Simulation summary

W4Cr (R-3m) / RPA@r2SCAN / formation energy: 0.05 eV per atom
GaNbO4 (P2/c) / DFT-PBEsol / formation energy: -2.44 eV per atom
Ag8InSbBi2 (P-4m2), 2 + 2 superlattice / r2SCAN+D3(BJ)-ATM / formation energy: 0.09 eV per atom
La2Ce2Au3Ga (Pmm2), periodic 1/1 multilayer / mBEEF (remark: doubtful: it includes the strain energy of another functional's geometry) / formation energy: -0.82 eV per atom
SrPt3B (P4mm) / DFT-PBEsol / formation energy: -0.60 eV per atom
PdSn (Pnma) / SOGGA11 (remark: doubtful: it includes the strain energy of another functional's geometry) / formation energy: -0.66 eV per atom
Pd2AgZn (P4/mmm) / DFT (LDA) (remark: doubtful: it includes the strain energy of another functional's geometry) / formation energy: -0.33 eV per atom
2H-AgGaO2 / DFT (LDA) (remark: doubtful: it includes the strain energy of another functional's geometry) / formation energy: -1.50 eV per atom